When Cs$_2$F$_6$KSr [Fm-3m] is calculated with r2SCAN meta-GGA, the calculated density is 3.74 g cm⁻³, the atomisation energy per atom is 3.86 eV atom⁻¹ and the total DOS at the Fermi energy is 0.86 per eV per atom.

When BaO$_3$Re [C2/m] is calculated with r2SCAN meta-GGA, the mean atomic volume is 17.2 Å³/atom.

When C$_5$TaW$_4$ [R-3m] (non-spin-polarized) is calculated with r2SCAN meta-GGA, the calculated density is 15.46 g cm⁻³, the atomisation energy per atom is 7.96 eV atom⁻¹ and the total DOS at the Fermi energy is 0.33 per eV per atom.

When AlCuLa$_2$O$_5$ [P-6m2] is calculated with DFT (PBE), the calculated minimum direct band gap is 2.52 eV.

When AuCl$_6$Cs$_2$In [Fm-3m] is calculated with r2SCAN+rVV10, the calculated density is 4.63 g cm⁻³, the E$_{compound}$ − E$_{competing}$ phases is 93 meV atom⁻¹ and the atomisation energy per atom is 3.19 eV atom⁻¹.

When LiBePO$_4$ (lithium beryllium phosphate) [I-4] is calculated with r2SCAN0, the calculated minimum direct band gap is 10.49 eV, the calculated density is 2.71 g cm⁻³ and the E$_{compound}$ − E$_{competing}$ phases is 27 meV atom⁻¹.

When KTlNi2Cl6 [Fm-3m] is calculated with r2SCAN+rVV10, the modulus of rigidity is 29.1 GPa and the E-modulus is 73 GPa.

We ran r2SCAN meta-GGA on Ga$_2$PdTe$_4$ [I4/m] (non-spin-polarized) and found that its calculated density is 5.93 g cm⁻³ and its atomisation energy per atom is 3.07 eV atom⁻¹.

When Ba2HfNbO6 [Fm-3m] (u: 3.9, j: 0.35, bands: r2scan, kelvin: 600) is calculated with r2SCAN+DMFT on the frontier bands at 600 K with U = 3.9 eV and J = 0.35 eV, paramagnetic, the long-lived local moment along one axis from paramagnetic DMFT on the frontier bands is 1 Bohr magnetons.

We ran r2SCAN meta-GGA on BF$_6$Li$_3$ [P-3m1] and found that its net magnetization is 0.00 μB per atom.

When BaCoO$_6$Si$_2$ [P-42$_1$m] is calculated with r2SCAN+U (remark: the magnetic order is undecided), the net magnetization is 0.00 μB per atom.

We ran r2SCAN+rVV10 on Br$_4$I$_8$Sc$_2$Sn$_3$ [P2] and found that its calculated bandgap energy is 2.05 eV.

When AuCl$_2$Tl [Pa-3] is calculated with r2SCAN meta-GGA, the formation energy is -0.76 eV atom⁻¹.

We ran r2SCAN+U on α-vanadium oxysulfate and found that its calculated density is 3.50 g cm⁻³. In experiments on it, the density is 3.36 g/cm³ (α, powder, X-ray density).

We ran HSE06 hybrid DFT on BaO$_2$Pd [Cmcm] and found that its mean atomic volume is 17.2 Å³/atom.

When Ir$_3$LaOsY [R-3m] is calculated with r2SCAN meta-GGA, the calculated density is 14.86 g cm⁻³, the atomisation energy per atom is 6.89 eV atom⁻¹ and the total DOS at the Fermi energy is 0.743 per eV per atom.

When CsAu2P [P4/nmm] is calculated with r2SCAN+rVV10, the mean atomic volume is 28.4 Å³/atom.

When SrCa2Mn6P6 [R-3] is calculated with r2SCAN+rVV10, the mean atomic volume is 19.8 Å³/atom.

When Eu2GeS4 [P21] is calculated with DFT (PBE), the calculated density is 4.80 g cm⁻³, the E$_{compound}$ − E$_{competing}$ phases is 28 meV atom⁻¹ and the atomisation energy per atom is 4.22 eV atom⁻¹. Experimentally, it has a density of 4.889 g/cm³ (α, monoclinic, 298 K, calculated from X-ray cell).

When As$_3$PbRh$_4$ [Imm2] is calculated with r2SCAN meta-GGA, the incompressibility is 154 GPa.

When MoOCl$_4$ (molybdenum(VI) tetrachloride oxide) [I4] is calculated with GW (G₀W₀@r2SCAN), the calculated bandgap energy is 2.74 eV.

When SiC2F5 [P1] is calculated with r2SCAN+rVV10, the calculated density is 2.33 g cm⁻³, the E$_{compound}$ − E$_{competing}$ phases is 54 meV atom⁻¹ and the atomisation energy per atom is 5.47 eV atom⁻¹.

When CoLuSc$_2$ [Cmcm] is calculated with DFT (PBEsol), the net magnetization is 0.00 μB per atom.

When AgHg$_2$InTe$_4$ [I-42m] is calculated with HSEsol, the formation energy is -0.32 eV atom⁻¹.